Simulation summary

Q: What does r2SCAN give for ZrTiAs [#139]?
A: The density is 6.69 g/cm³, the energy above competing phases is -85 meV/atom, the cohesive energy is 5.51 eV/atom and the states at Fermi level is 0.46 per eV per atom.

Task: estimate the r2SCAN+U+rVV10 result for Cu5O2(AsO4)2 [#2].
Answer: density 5.42 g/cm³ and energy above competing phases 12 meV/atom

Task: estimate the r2SCAN result for Ti3ON3 [#63].
Answer: density 4.91 g/cm³, energy above competing phases 140 meV/atom, cohesive energy 6.46 eV/atom and states at Fermi level 0.26 per eV per atom

Task: estimate the r2SCAN result for V5Se8 [#12].
Answer: density 5.59 g/cm³, energy above competing phases -16 meV/atom, cohesive energy 4.33 eV/atom and states at Fermi level 0.06 per eV per atom

Q: What does r2SCAN+rVV10 give for NaIr(SO4)2 [#12]?
A: The density is 4.75 g/cm³, the energy above competing phases is -4 meV/atom and the cohesive energy is 4.56 eV/atom.

Task: estimate the r2SCAN result for Zn2Si2As3P [#5].
Answer: density 4.42 g/cm³, energy above competing phases 4 meV/atom and cohesive energy 3.34 eV/atom

Q: What does r2SCAN+U give for Ge2VO6 [C2/c]?
A: The density is 4.28 g/cm³ and the energy above competing phases is 97 meV/atom.

Q: What does r2SCAN give for BaSrSiO4 [#164]?
A: The density is 4.82 g/cm³, the energy above competing phases is 95 meV/atom and the cohesive energy is 6.04 eV/atom.